Simulation summary

At the r2SCAN meta-GGA level, HfPt4Zn3 [Pmma, #51] shows a volume of 15 Å^3/atom. At the r2SCAN meta-GGA level, a (0001) slab of FeWN2 [P63/mmc, #194] (remark: on (0001), next to Fe) shows an activation barrier Ea for H2(ads) dissociation calculated with the r2SCAN functional of 0.04 eV, a r2SCAN transition-state energy for H2 dissociation of -0.53 eV and a r2SCAN final-state (FS) energy of H2 split into neighbouring adsorbates of -1.18 eV. At the r2SCAN+rVV10 level, TlSbSeS [P-1, #2] shows a calculated energy gap of 1.2 eV. According to HSE06 hybrid DFT, Bi16SiO19(SO3)7 [P1, #1] has a magnetization M of 0.0 μB/atom. At the the study of adsorption in HSE06+D4 (starting from r2SCAN's structures) level, a (001) slab of MoRu6Al5 [Immm, #71] shows a CO adsorption energy (HSE06+D4) of -2.48 eV. According to r2SCAN+rVV10, SbAs3Se6 [P21/m, #11] has a rigidity modulus of 11 GPa and a Young's modulus E of 30 GPa. At the r2SCAN meta-GGA level, anti-Th3P4-type La4Sb3 shows a compression modulus of 57 GPa. At the r2SCAN meta-GGA level, a single magnesium impurity atom in Nb2Mo2C3 [C2/m, #12] shows a magnesium heat of solution of 0.27 eV, an enthalpy of solution of Mg at saturation of 0.27 eV and a Mg solute misfit volume ΔV of -1.5 Å3. At the r2SCAN+rVV10 level, a neutral tellurium monovacancy in Mg2ZnTe3 [Cc, #9] (μ_Te at the Te-rich limit) shows an energy of formation of 3.7 eV. According to r2SCAN+rVV10, a (311) slab of AuSb [Fm-3m, #225] has a surface energy per unit area of 0.8 J m⁻². At the r2SCAN+rVV10 level, YZnSn2 [P4/nmm] shows an elongation ratio of the Wulff shape of 1.06, an equilibrium morphology flatness of 1, a relative area of the most exposed facet family in the Wulff construction of 34 %, a Wulff-averaged surface energy of 1.01 J m⁻², a formation energy E_f of 5 nm NPs of -0.337 eV per atom and a Wulff crystal sphericity of 0.95. At the r2SCAN meta-GGA level, a (010) slab of Sc2GaTe [Cmcm, #63] shows a work function φ of 3.8 eV. According to r2SCAN meta-GGA, Ti5TaC6 [C2/m] has a density of 6.61 g/cm^3, an energy above the convex hull of competing phases of -3 meV/atom, an atomisation energy per atom of 7.40 eV per atom and a density of states at the Fermi energy of 0.18 per eV per atom. According to r2SCAN+D4, Tb2SBr2 [R-3m, #166] has a rigidity modulus of 11 GPa and a Young's modulus E of 30 GPa. At the r2SCAN meta-GGA level, a (10-17) slab of Nb2Cr2C3 [R-3m, #166] (remark: on (10−17), O next to Cr, H to C) shows a r2SCAN final-state (FS) energy of H2O split into neighbouring adsorbates of -1.22 eV. According to r2SCAN meta-GGA, Pu2Pd2In [P4/mbm] has a compression modulus of 84 GPa.